Computed values

monoclinic P21/c Hf0.25Zr0.75O2 with 12.5% cation-site Gd doping and 3.12% of O sites vacant for charge compensation, σ = 0, single SQS configuration, Zr21Hf7Gd4O62 by HSE06 (remark: not checked against measurements) → shortest axis of the pseudocubic unit cell 5.194 Å, intermediate axis length of the pseudocubic unit cell 5.227 Å, maximum pseudocubic lattice parameter 5.348 Å
AlMe3 adsorbed on fluorinated monoclinic HfO2(-111), with 18.3 F per nm², coverage 0.76 per nm², reacted: split into AlCH3 (on F) and C2H6 (unbound), 2 Al-C bonds opened and 1 C-C bond formed by RPBE-D3//r2SCAN+rVV10 (remark: not checked against measurements; counts from the monomer, though the vapour can be largely dimers; the surface is metastable, as it has a lower form; other products may be lower) → reactive adsorption energy from the gas (negative if exothermic) -1.27 eV
the reaction Ti(NH)I4* → Ti(HI)NI3* on N/Ti-terminated TiN(100) by rev-vdW-DF2 (remark: this method missed its lab check; a much lower path may exist; only an estimate, as no saddle converged) → energy barrier for the surface reaction from the adsorbed initial state 4.23 eV
reaction CH3NH* → CH2NH* + H* on Si-terminated ZrSi2(021) (axes c < a < b) by r2SCAN+rVV10//rev-vdW-DF2 (remark: not checked against measurements) → energy change of the surface reaction, each species adsorbed on its own 0.45 eV
gaseous GeH(tBu), name: (tert-butyl)hydridogermanium by ωB97M-V//ωB97X-D3(BJ) (remark: not checked against measurements) → electron affinity E(optimized neutral) − E(optimized anion) 0.91 eV
polar orthorhombic (Pca21) HfO2 with Sr on 6.25% of the cation sites and compensating vacancies on 3.12% of the O sites, stress-free, one quasi-random Hf30Sr2O62 cell by HSE06 → mean static relative permittivity at constant strain 21.3, κ along the long axis a (static, fixed strain) 19.7, strain-clamped static dielectric constant ε_bb 21.6, static k value along the polar c axis at fixed strain 22.7
cubic BAs (F-43m, #216), Ta_{B} by HSE06 → 0–0 transition energy for electron capture starting from charge state +1 1.08 eV
In(NMe2)3 adsorbed on hydroxylated α-Al2O3(0001), with 15.3 bridging OH per nm², coverage 0.73 per nm², intact by r2SCAN+rVV10 → total Bader charge summed over the adsorbate atoms, net of nuclear charge 0.09 e, vacuum level shift upon adsorption 0.05 eV
the gas-phase dissociative ionization e⁻ + PCl2(OEt) → PCl(OEt)⁺ + Cl + 2 e⁻ by ωB97M-V//ωB97X-D3(BJ) (remark: not checked against measurements) → thermodynamic energy threshold E_thr at 0 K 10.88 eV
ZnF2 (110), reaction Zn* + F* + Hhfac(g) → Zn(hfac)* + HF(g) at a top Zn atom (originally bonded to 5 F), in-plane supercell area: 1.65 nm2 by RPBE//r2SCAN+rVV10 (remark: not checked against measurements) → energy change on ligand uptake 0.85 eV
Ga2 La1 (P6/mmm, #191), crystal structure from r2SCAN by r2SCAN+SOC + Boltzmann transport with a constant relaxation time (remark: the same calculation in r2SCAN missed its lab check on Hall coefficients for a constant mean free path; the lattice has imaginary phonons at 295 K in one or more functionals; a component's sign depends on the scattering that is assumed) → low-field ordinary Hall constant at 295 K for a field applied along the a direction (positive if hole-like) 3.27 ×10⁻¹⁰ m³/C, ordinary part of the weak-field Hall coefficient at 295 K for H//c (R_H < 0 if electron-like) 1.94 ×10⁻¹⁰ m³/C, orientation-averaged normal Hall coefficient at 295 K (low field, negative for n-type conduction) 2.83 ×10⁻¹⁰ m³/C
ZrO2, tetragonal, S.G. P42/nmc, cation sites 6.25% La and 3.12% Mo, σ = 0, single SQS configuration, Zr29La2MoO64 by r2SCAN+rVV10 → density (ρ) 6.116 g/cm³, effective phonon frequency of the polar modes 235 1/cm
Sb(CF3)Cl2 → SbCl2 + CF3 (gas phase) by ωB97M-V//ωB97X-D3(BJ) (remark: not checked against measurements) → dissociation energy at 0 K 2.31 eV
anatase TiO2 with 1 Ti replaced by Zr in a supercell of 8 formula units, monoclinic Cm-phase film, (101) orientation, biaxial strain of -2% by r2SCAN+rVV10 (remark: not checked against measurements) → oxygen character of the valence-band-edge states 0.97, fraction of Ti character at the bottom of the conduction band 0.97
bare Co(0001), reaction Ru(tmm)(CO)3 → Ru(tmm)(CO)2* + CO* (Ru(tmm)(CO)3 = tricarbonyl(trimethylenemethane)ruthenium) at a full inhibitor layer of bis(dimethylamino)dimethylsilane (bound by SiMe2(NMe2)2 → SiC6H17N2* + ½ H2; 0.7 per nm²), 1.47 nm² cell by optB88-vdW//r2SCAN+rVV10 (remark: not checked against measurements) → ΔE_r for forming the adsorbed products from the non-interacting reactants -2.42 eV
the reaction Mo(CH2CHCH2)Cp(CO)2* → Mo(CH2CHCH)Cp(CO)2* + H* on Mo(110) precovered with 1.7 CH2CHCH2 per nm², 1.75 nm² cell by harmonic transition-state theory on RPBE//rev-vdW-DF2 (remark: an adsorbed state may be short-lived; may be too fast, as any rise to the separated fragments isn't counted) → log10 k_fwd (s⁻¹) at 200 °C 9.6, log10 k_fwd (s⁻¹) at 300 °C 10.3, log10 k_fwd (s⁻¹) at 400 °C 10.8
gas-phase dissociative ionization e⁻ + TiEtCl2 → TiEtCl⁺ + Cl + 2 e⁻ by PBE0-D3(BJ)//ωB97X-D3(BJ) (remark: not checked against measurements) → thermodynamic energy threshold E_thr at 0 K 11.58 eV
clean NiSi(010) surface (indexed in Pnma with b as the shortest axis), O atom (bonded to Mo, and to Si of the surface) of intact adsorbed MoOCl4, surface coverage 0.89 nm⁻² by r2SCAN on r2SCAN+rVV10 geometries (remark: the thin slab distorts; the surface is metastable, as it has a lower form; at best metastable, as a reacted form is lower) → Bader effective charge of oxygen in the ground state -1.27 e, atoms-in-molecules (AIM) charge on O with the core vacancy present and its charge counted -0.84 e, extra electrons in the adsorbate's Bader volumes with the core hole relative to the ground state (overestimate of charge transfer) 0.77
non-crystalline In–Ga–Zn oxide with [In]:[Ga]:[Zn] = 1:2:1, O atom (bonded to 2 Ga and 1 Zn; 2.74 Å from the defect) at an O vacancy (charge +2; the missing O was bonded to 1 In and 2 Ga; nearest metals Ga at 2.1 Å, In at 2.4 Å, Ga at 2.5 Å, Ga at 3.2 Å and Ga at 3.4 Å) by r2SCAN (remark: such values missed their lab check; a learned potential made the glass) → C_Q(¹⁷O) 5.66 MHz, quadrupole asymmetry parameter η 0.39
gaseous CuCl(OH), name: chloro(hydroxo)copper by ωB97M-V without VV10//ωB97X-D3(BJ) → electric dipole moment 2.37 D
gaseous BeBr2, name: beryllium dibromide by r2SCAN-D4//ωB97X-D3(BJ) (remark: not checked against measurements) → first vertical ionization energy 10.64 eV, adiabatic ionisation potential (AIP) 10.68 eV, electron affinity E(optimized neutral) − E(optimized anion) 0.60 eV, vertical detachment energy of the anion 1.62 eV
amorphous phase of Si2N2O, reaction Si-N + H2O → Si-OH + H-N of one molecule with one Si-N bond, at one 1.75 Å bond picked as typical, with the attacked Si bonded to 1 O and 3 N, and the leaving N to 3 Si at angles of 87° and 134° to the bond, at the transition state by r2SCAN+rVV10 (remark: a learned potential made the glass; the attacked bond doesn't fully break) → Bader effective charge of the Si being attacked 3.14 e, leaving N Bader charge -2.11 e, Bader charge q of the O from the incoming molecule -1.38 e, net Bader charge on the transferring H 0.52 e
amorphous Si3N4 surface with 4.3 NH2 nm⁻² and 4.3 NH nm⁻², reaction N-H* + SiH3(NSi2H6) → N-SiH2(NSi2H6)* + H2, surface cell area 1.16 nm², p = 10 Pa by transition-state theory on HSE06-D3(BJ)//r2SCAN+rVV10 (remark: r2SCAN+rVV10 missed its lab check on sticking probabilities; a lower path may exist; an unconfirmed saddle; its edge-sharing tetrahedra may be unusually reactive; one patch of a glass that a learned potential made; the slab has a lower form; with estimated vibrations) → Arrhenius activation energy referenced to the adsorbed state at 250 °C 0.93 eV, log10 of the forward rate constant from the adsorbed state (s⁻¹) at 250 °C 3.1, log10 of the back-reaction rate constant in s⁻¹ at 250 °C -1.9, log10 of the reaction probability at 250 °C -6.7
Ru1 Sb3 Zr5 (P6_3/mcm, #193), crystal structure from r2SCAN by HSE06 + Boltzmann transport with a constant relaxation time (remark: the same calculation in r2SCAN missed its lab check on Hall coefficients for a constant mean free path; the mean Hall coefficient's sign depends on the scattering that is assumed) → low-field ordinary Hall constant at 295 K for a field applied along the a direction (positive if hole-like) 5.62 ×10⁻¹⁰ m³/C, ordinary part of the weak-field Hall coefficient at 295 K for H//c (R_H < 0 if electron-like) -13.6 ×10⁻¹⁰ m³/C, orientation-averaged normal Hall coefficient at 295 K (low field, negative for n-type conduction) -0.778 ×10⁻¹⁰ m³/C